First-principles data

Calculations on an O atom (of a hydroxyl; neighbours Ga at 1.88 Å (which has 5 O), In at 2.59 Å (6 O); H at 0.968 Å; 0.97 Å from the defect) at interstitial H (charge +1; as a hydroxyl; nearest metals Ga at 2.4 Å, Zn at 2.6 Å, In at 3.0 Å, Ga at 3.1 Å and Zn at 3.3 Å) in amorphous In-Ga-Zn oxide (In:Ga:Zn = 1:3:2) (1 eV broadening, energy scale calibrated to ZnO's measured peak) with r2SCAN with half a core hole (remark: such values missed their lab check; a learned potential made the glass) yield an onset of the O K-edge absorption (where the cross-section reaches 0.25 Mb) of 533.41 eV, a centroid of the O K-edge absorption (over 528 to 548 eV) of 539.71 eV, a peak energy of the O K-edge absorption (1st of 2 peaks) of 536.6 eV and a peak energy of the O K-edge absorption (2nd of 2 peaks) of 538.3 eV. With ωB97M-V with measured sublimation enthalpies and rev-vdW-DF2's formation energy of the solid, we obtain for the reaction 2 Ni(acac)2(g) + 7 Al(CH3)3(g) → Ni2Al3(s) + 4 Al(acac)(CH3)2(g) + 13/4 C2H4(g) + 13/2 CH4(g) (acac: acetylacetonate) (remark: this method missed its lab check) a reaction enthalpy at 298 K of -13.11 eV. With r2SCAN on HSE06 geometries, we obtain for Al replacing Hf neighboring W replacing Hf in hafnium zirconate (HfZrO4) (space group Pc) (polar orthorhombic phase, Hf and Zr in alternate (001) planes, charge -2, spin 3/2, about C1 symmetry, nucleus: O with 2 Zr at 2.01 to 2.14 Å and 1 W at 2.07 Å, 2.07 Å from the atom with the most spin) (remark: in a test radical the isotropic part was over 25% off the all-electron value) an isotropic ¹⁷O hyperfine coupling a of -5.99 MHz and an axial ¹⁷O hyperfine coupling b (A∥ = a + 2b) of 1.78 MHz. With optB88-vdW//rev-vdW-DF2, we obtain for the reaction Rh(C2H4)2(acac)* → Rh(CH3C(O)CHC(CH2)O)(C2H4)2* + H* on Rh(211) precovered with 11.2 H per nm² (1.78 nm² cell, acac: acetylacetonate) (remark: the same calculation in rev-vdW-DF2 missed its lab check on clean surfaces' barriers) an activation barrier from the adsorbed reactant of 0.46 eV. With r2SCAN, we obtain for an O atom (bonded to 2 In and 2 Ga; to 2 In and 1 Ga without the defect; 2.53 Å from the defect) at an O vacancy holding two H (charge 0; as two H on metals; the missing O was bonded to 2 In and 2 Ga; nearest metals In at 1.9 Å, Ga at 2.1 Å, In at 2.1 Å, Ga at 2.9 Å and Ga at 3.4 Å) in amorphous In-Ga-O with In:Ga = 2:1 (remark: not checked against measurements; a learned potential made the glass; includes a lasting rearrangement of the glass; with the core hole its sign may differ) an initial-state O 1s binding-energy shift (relative to its element's mean in the defect-free film) of -0.25 eV and an initial-state O 1s binding-energy shift (relative to the same atom without the defect) of -0.14 eV. Calculations on Ta replacing Hf neighboring a H interstitial in monoclinic hafnium dioxide (μ_tot(q = +2) = 0 μB, μ_tot(q = +1) = 1 μB, q = +1 in a metastable atomic configuration) with HISS (remark: one charge is never the lowest (negative U); the pair isn't bound at some charges; such values missed their lab check) yield a vertical emission energy if radiative (electron capture at charge +2) of 0.75 eV and a vertical photoionization energy (electron release from charge +1) of 2.68 eV. Calculations on a substitutional zirconium impurity on a host site 0.8 Å below the stepped (10-15) face of ruthenium with rev-vdW-DF2 yield a height of Zr above the clean surface's top atoms of -0.34 Å, a displacement of Zr from the lattice site of 0.44 Å, a distance from Zr to the nearest Ru of 2.70 Å, a Bader charge of Zr of 1.38 e and a largest displacement of a host atom of 0.07 Å. Calculations on a supported Nb_5 cluster on hydroxylated α-Al2O3(0001) at a bridging-OH density of 15.3 nm⁻² (most stable structure located, not reacted with the substrate) with PBEsol (remark: the same calculation in r2SCAN+rVV10 missed its lab check; may include a change of the surface itself; rests on an intact structure that is metastable against reacting with the surface) yield an energy to detach one atom as an isolated adatom of 4.95 eV. Calculations on an O atom (bonded to 2 In and 2 Zn; 3.70 Å from the defect) at an O vacancy (charge +2; the missing O was bonded to 1 In and 2 Zn; nearest metals Zn at 2.0 Å, In at 2.2 Å, Zn at 2.4 Å, Ga at 2.7 Å and Ga at 2.7 Å) in glassy InGaZnO4 with r2SCAN (remark: not checked against measurements; a learned potential made the glass; without the cell's charged background, about 0.2 eV higher per unit of positive charge; with the core hole its sign may differ) yield an initial-state O 1s binding-energy shift (relative to its element's mean in the defect-free film) of -0.62 eV and an initial-state O 1s binding-energy shift (relative to the same atom without the defect) of -0.33 eV. With LAK on r2SCAN geometries, we obtain for a Zn atom (bonded to 4 O; 3.44 Å from the defect) at an O vacancy holding one H (charge +1; as H on metal; the missing O was bonded to 1 Ga and 3 Zn; nearest metals Ga at 1.7 Å, Zn at 2.0 Å, Zn at 2.1 Å, Zn at 2.6 Å and Zn at 3.4 Å) in amorphous In-Ga-Zn-O (In:Ga:Zn = 1:3:6) (remark: such values missed their lab check; a learned potential made the glass) a quadrupole coupling C_Q of ⁶⁷Zn of 17.7 MHz. Calculations on a C atom (in C4F5; bonded to F and 2 C; one of 2 alike) of reacted octafluorocyclobutane (split into C4F5 (on N and Si) and 3 × F (on Si)) on pristine (0001) facet of β-phase Si3N4 (surface coverage 0.67 nm⁻²) with r2SCAN ΔSCF on r2SCAN+rVV10 geometries (remark: its lab check passed, but had no case like this; the surface is metastable, as it has a lower form; other products may be lower; less sure, as electrons probably drifted into a level that the hole pulls down) yield a core-level C 1s binding energy (from the vacuum level of the adsorbate-free surface, calibrated to one measured line) of 293.82 eV. Calculations on ZrO2 (Pca2₁) ((101) film under -1% biaxial strain, lowest of the unconstrained polarization-reversal paths found, 32 f.u. reversed) with r2SCAN+rVV10 yield a volume per cation site (at the transition state) of 33.69 Å³ and a calculated band gap (at the transition state) of 4.8 eV. With r2SCAN, we obtain for Ru substituting for Co at the coincidence interface of Si-terminated CoSi2(111) with Si-terminated 3C-SiC(111) (1.10 nm² of interface per solute atom, surface cell ratio 9:13, relative rotation 13.9°, residual SiC strain 1.5% / 1.5%) (remark: not checked against measurements; an idealized interface, with no sites tried inside the SiC) a free-surface segregation energy from a substitutional site in bulk CoSi2 (negative if bound) (solute on the CoSi2 fracture surface) of -0.63 eV. Calculations on the reaction MoH2(EtCp)2* → MoH(EtCp)2* + H* on Mo(110) precovered with 1.7 (EtCp) per nm² (1.75 nm² of surface per periodic cell) with r2SCAN+rVV10//rev-vdW-DF2 (remark: the same calculation in rev-vdW-DF2 missed its lab check on clean surfaces' barriers; an adsorbate's ring lies on the surface, and has nearly left its metal) yield an activation barrier from the adsorbed reactant of 0.20 eV. Calculations on H diffusion along the coincidence interface of Ru(0001) with N-terminated WC-type TaN(0001) (matched at 16:13 surface cells, rotated by 13.9°, TaN strained by 2.2% and 2.2%) with PBEsol (remark: the same calculation in r2SCAN missed its lab check; an idealized interface) yield an energy of the substitutional H above the most stable state of H there of 0.27 eV and an energy of the interstitial H above the most stable state of H there of 0.00 eV. With RPBE on rescaled rev-vdW-DF2 geometries, we obtain for I in place of one Si atom in the top plane of the Si/Ti-terminated Ti5Si3(0001) surface (I relaxes off the site) (remark: the same calculation in rev-vdW-DF2 missed its lab check on pure metals; reference state: run without spin, though it may be magnetic) a segregation energy (from the like site 5.1 Å deep, negative if this site is favored) of -3.60 eV.